DFT results

## (11-20)-oriented 4H-SiC with an otherwise H-saturated surface, reaction CH3Cl(g) → CH3* + Cl* (dissociative adsorption; CH3 goes to the C atom and Cl to the Si atom) at two bonded surface atoms (bare Si and bare C), 1.07 nm² cell
transition-state theory on RPBE//r2SCAN+rVV10 results
remark: r2SCAN+rVV10 missed its lab check on barriers
log10 of the rate of crossing the barrier in s⁻¹ (from the gas at 1 Torr, per free site, 1100 °C): 0.5
log10 of the rate of crossing the barrier in s⁻¹ (from the gas at 1 Torr, per free site, 1350 °C): 1.1
log10 of the rate of crossing the barrier in s⁻¹ (from the gas at 1 Torr, per free site, 1600 °C): 1.5

## Ge(001)-(2×1)-H surface, reaction GeH4(g) + H* → GeH3* + H2(g) (exchange with a surface group; the molecule's Ge atom gives one of its own H atoms to the leaving group, and takes the surface's) at a surface Sn atom next to Ge, 2.56 nm² cell
transition-state theory on ωB97M-V//r2SCAN+rVV10 results
remark: not checked against measurements
log10 of the rate of crossing the barrier in s⁻¹ (from the gas at 1 Torr, per free site, 300 °C): -12.6
log10 of the rate of crossing the barrier in s⁻¹ (from the gas at 1 Torr, per free site, 400 °C): -10.0
log10 of the rate of crossing the barrier in s⁻¹ (from the gas at 1 Torr, per free site, 500 °C): -8.0
log10 of the rate constant of crossing the barrier in s⁻¹ (from the adsorbed state, 300 °C): -5.6
log10 of the rate constant of crossing the barrier in s⁻¹ (from the adsorbed state, 400 °C): -2.7
log10 of the rate constant of crossing the barrier in s⁻¹ (from the adsorbed state, 500 °C): -0.6